Simulation summary

Calculations on GaNNb$_{3}$ (#63) with anisotropic Eliashberg theory in r2SCAN yield an anisotropic Eliashberg T$_{c}$ (r2SCAN, with any spin-orbit correction) of 3.3 K.

With anisotropic Eliashberg theory in r2SCAN, we obtain for La$_{2}$Rh$_{2}$Zn (#15) an anisotropic Eliashberg T$_{c}$ (r2SCAN, with any spin-orbit correction) of 1.1 K.

Calculations on GaS$_{3}$Y$_{4}$ (#139) with anisotropic Eliashberg theory in r2SCAN yield an anisotropic Eliashberg T$_{c}$ (r2SCAN, with any spin-orbit correction) of 0.0 K.

With anisotropic Eliashberg theory in r2SCAN, we obtain for CdIn$_{5}$Mg$_{2}$ (#55) an anisotropic Eliashberg T$_{c}$ (r2SCAN, with any spin-orbit correction) of 1.9 K.

With anisotropic Eliashberg theory in r2SCAN, we obtain for InPdSc (#189) an anisotropic Eliashberg T$_{c}$ (r2SCAN, with any spin-orbit correction) of 0.5 K.

Calculations on TiGaAl2 (P4/mmm) (spin-orbit: if heavy) with anisotropic Eliashberg theory in r2SCAN yield an anisotropic Eliashberg T$_{c}$ (r2SCAN, with any spin-orbit correction) of 1.0 K.

With anisotropic Eliashberg theory in r2SCAN, we obtain for Y2MgGe2 (P4/mbm) an anisotropic Eliashberg T$_{c}$ (r2SCAN, with any spin-orbit correction) of 0.0 K.

Calculations on La$_{3}$OZr (#221) with anisotropic Eliashberg theory in r2SCAN yield an anisotropic Eliashberg T$_{c}$ (r2SCAN, with any spin-orbit correction) of 2.9 K.

With anisotropic Eliashberg theory in r2SCAN, we obtain for Ga$_{3}$Ho$_{2}$Si (#191) (spin-orbit: if heavy) an anisotropic Eliashberg T$_{c}$ (r2SCAN, with any spin-orbit correction) of 0.5 K.

With anisotropic Eliashberg theory in r2SCAN, we obtain for N$_{5}$Sc$_{4}$Zr (#71) an anisotropic Eliashberg T$_{c}$ (r2SCAN, with any spin-orbit correction) of 0.4 K.

With anisotropic Eliashberg theory in r2SCAN, we obtain for As$_{4}$Sc$_{8}$Se$_{3}$ (#12) an anisotropic Eliashberg T$_{c}$ (r2SCAN, with any spin-orbit correction) of 0.0 K.

Calculations on MgCu2-type Ni$_{2}$Sc with anisotropic Eliashberg theory in r2SCAN yield an anisotropic Eliashberg T$_{c}$ (r2SCAN, with any spin-orbit correction) of 0.0 K.

With anisotropic Eliashberg theory in r2SCAN, we obtain for Ti4ON (Fdd2) (spin-orbit: if heavy) an anisotropic Eliashberg T$_{c}$ (r2SCAN, with any spin-orbit correction) of 0.7 K.

With anisotropic Eliashberg theory in r2SCAN, we obtain for Al$_{2}$Ge$_{2}$Tm (#164) an anisotropic Eliashberg T$_{c}$ (r2SCAN, with any spin-orbit correction) of 0.0 K.

With anisotropic Eliashberg theory in r2SCAN, we obtain for In$_{6}$LaY (#123) an anisotropic Eliashberg T$_{c}$ (r2SCAN, with any spin-orbit correction) of 0.9 K.

Calculations on CaLa$_{2}$P$_{6}$Ru$_{6}$ (#71) with anisotropic Eliashberg theory in r2SCAN yield an anisotropic Eliashberg T$_{c}$ (r2SCAN, with any spin-orbit correction) of 2.3 K.

Calculations on CuPd$_{2}$Zr (#59) (spin-orbit: if heavy) with anisotropic Eliashberg theory in r2SCAN yield an anisotropic Eliashberg T$_{c}$ (r2SCAN, with any spin-orbit correction) of 0.0 K.

With anisotropic Eliashberg theory in r2SCAN, we obtain for Zr3ON (R-3) an anisotropic Eliashberg T$_{c}$ (r2SCAN, with any spin-orbit correction) of 5.7 K.

Calculations on GaOTi$_{3}$ (#63) (spin-orbit: if heavy) with anisotropic Eliashberg theory in r2SCAN yield an anisotropic Eliashberg T$_{c}$ (r2SCAN, with any spin-orbit correction) of 3.3 K.

With anisotropic Eliashberg theory in r2SCAN, we obtain for Rh$_{5}$Ru$_{3}$ (#25) an anisotropic Eliashberg T$_{c}$ (r2SCAN, with any spin-orbit correction) of 1.7 K.

With anisotropic Eliashberg theory in r2SCAN, we obtain for Cu$_{5}$Ga$_{3}$Sc$_{2}$ (#36) an anisotropic Eliashberg T$_{c}$ (r2SCAN, with any spin-orbit correction) of 0.0 K.

Calculations on CoGa$_{3}$ (#136) with anisotropic Eliashberg theory in r2SCAN yield an anisotropic Eliashberg T$_{c}$ (r2SCAN, with any spin-orbit correction) of 0.6 K.

Calculations on orthorhombic HoNiC2 (Amm2) with anisotropic Eliashberg theory in r2SCAN yield an anisotropic Eliashberg T$_{c}$ (r2SCAN, with any spin-orbit correction) of 2.5 K.

Calculations on LiSc4Al3 (R-3m) with anisotropic Eliashberg theory in r2SCAN yield an anisotropic Eliashberg T$_{c}$ (r2SCAN, with any spin-orbit correction) of 0.0 K.